{"formula": "La4Y2O9", "sg": "C2/m", "case": "-2.25% (001) biaxial strain, out-of-plane dimension fixed", "xc": "GGA-PBE", "hole mass (harmonic mean over directions) [m_e]": 1.618}
{"formula": "KBiTe2", "sg": "R-3m", "case": "+1.6% isotropic strain within the (0001) plane", "xc": "GGA-PBE", "remark": "doubtful", "hole mass (harmonic mean over directions) [m_e]": 1.282}
{"formula": "Pb2InNbO6", "sg": "Amm2", "xc": "GGA-PBEsol", "hole mass (harmonic mean over directions) [m_e]": 0.691, "shear modulus (Hill average) [GPa]": 31.97, "Young's modulus (Hill average) [GPa]": 86.19}
{"formula": "ordered Sn0.25Ge0.75O2", "sg": "Immm", "case": "uniaxial strain ε = +0.8% along [010]", "xc": "GGA-PBEsol", "hole mass (harmonic mean over directions) [m_e]": 1.325, "energy relative to the unstrained cell [meV/atom]": 0.607, "uniaxial stress, positive in tension [GPa]": 2.849}
{"formula": "ordered Ge0.5Si0.5O2", "sg": "P2_1", "case": "+1.6% isotropic strain within the (001) plane", "xc": "GGA-PBEsol", "remark": "doubtful", "hole mass (harmonic mean over directions) [m_e]": 2.801}
{"formula": "YScGaN3", "sg": "P3m1", "xc": "GGA-PBEsol", "hole mass (harmonic mean over directions) [m_e]": 0.618}
{"formula": "ordered Cd0.125Hg0.125Zn0.75S", "sg": "P3m1", "case": "shear strain of +6.75% between the [11-20] and [1-100] directions", "xc": "GGA-PBEsol", "hole mass (harmonic mean over directions) [m_e]": 0.434, "energy relative to the unstrained cell [meV/atom]": 7.892, "shear stress [GPa]": 1.803}
{"formula": "ordered Ge0.3Si0.7", "sg": "Imm2", "xc": "GGA-PBEsol", "hole mass (harmonic mean over directions) [m_e]": 0.174}
{"formula": "cubic perovskite RbPbI3", "case": "lattice parameters set to CsPbI3 values", "xc": "GGA-PBEsol", "hole mass (harmonic mean over directions) [m_e]": 0.136}
{"formula": "LaYAl2O6", "sg": "I-42m", "xc": "GGA-PBE", "hole mass (harmonic mean over directions) [m_e]": 1.087}
{"formula": "Th2N2S", "sg": "I4/mmm", "xc": "r²SCAN", "remark": "doubtful", "hole mass (harmonic mean over directions) [m_e]": 0.911}
{"formula": "half-Heusler TaFeSb", "xc": "LDA (VWN)", "hole mass (harmonic mean over directions) [m_e]": 0.936}
{"formula": "ordered GaSbS1.5TeSe0.5", "case": "freestanding sheet", "xc": "GGA-PBEsol", "hole mass (harmonic mean over directions) [m_e]": 0.243}
{"formula": "ordered Mg0.5Zn0.5GeO3", "sg": "Cm", "xc": "rSCAN", "remark": "doubtful", "hole mass (harmonic mean over directions) [m_e]": 4.470}
{"formula": "W4SSe7", "sg": "P3m1", "case": "-3% uniaxial strain along [11-20]", "xc": "LDA", "hole mass (harmonic mean over directions) [m_e]": 1.025}
{"formula": "TiSiC2", "sg": "P3m1", "xc": "rev-vdW-DF2", "remark": "doubtful", "hole mass (harmonic mean over directions) [m_e]": 0.697}
{"formula": "glaserite K1.5Na0.5SO4", "case": "pressurized to 5 GPa", "xc": "GLLB-SC", "remark": "doubtful", "hole mass (harmonic mean over directions) [m_e]": 5.135}
{"formula": "HfSn2GeO8", "sg": "Cmm2", "xc": "LDA+U", "hole mass (harmonic mean over directions) [m_e]": 1.593}
{"formula": "BiSbO4", "sg": "Cmmm", "case": "+1.6% (001) biaxial strain, out-of-plane dimension fixed", "xc": "r2SCAN+SOC", "hole mass (harmonic mean over directions) [m_e]": 0.712}
{"formula": "MgVAsO6", "sg": "Cm", "case": "pressurized to 4.5 GPa", "xc": "optB88-vdW", "hole mass (harmonic mean over directions) [m_e]": 1.956}
{"formula": "tetragonal zircon BiVO4", "sg": "I41/amd", "xc": "LDA", "hole mass (harmonic mean over directions) [m_e]": 0.743}
{"formula": "half-Heusler HfNiSn", "sg": "F-43m", "xc": "GGA-PBE", "hole mass (harmonic mean over directions) [m_e]": 0.548}
{"formula": "cubic SrZrO3", "sg": "Pm-3m", "xc": "LDA", "remark": "doubtful", "hole mass (harmonic mean over directions) [m_e]": 1.191}
{"formula": "HfSnCl8", "sg": "P2", "case": "ε = -4.5% along [100], all other strain components zero", "xc": "GGA-PBE", "remark": "doubtful", "hole mass (harmonic mean over directions) [m_e]": 1.653}